methylated a-SiO₂ representing SiOCH, with surface densities of 2.8 nm⁻² for Si-CH₃ and 1.4 nm⁻² for OH, inhibitor layer of benzoic acid (bound by PhCOOH + OH* → C7H5O2* + H2O), 1.45 nm² cell by ωB97M-V//r2SCAN+rVV10 (remark: r2SCAN+rVV10 missed its lab check on layers' densities and losses; another form might fill its gaps; one patch of a glass that a learned potential made; the slab may have a lower form; this layer may not form) -> number of molecules per unit area at saturation (until sites run out or further molecules gain over 0.6 eV less than the first) 0.7 molecules per nm²
bare amorphous HfO₂ substrate, inhibitor layer of aniline (bound by aniline → C6H6N* + H*), 1.19 nm² cell by r2SCAN+rVV10 (remark: this method missed its lab check on layers' densities and losses; one patch of a glass that a learned potential made) -> number of molecules per unit area at saturation (until sites run out or further molecules gain over 0.5 eV less than the first) 1.7 molecules per nm²
clean Ru(0001), inhibitor layer of (dimethylamino)trimethylsilane (bound by SiMe3(NMe2) → SiC5H14N* + ½ H2), 1.57 nm² cell by RPBE//r2SCAN+rVV10 (remark: r2SCAN+rVV10 missed its lab check on layers' densities and losses) -> number of molecules per unit area at saturation (until sites run out or further molecules gain over 1.1 eV less than the first) 1.9 molecules per nm²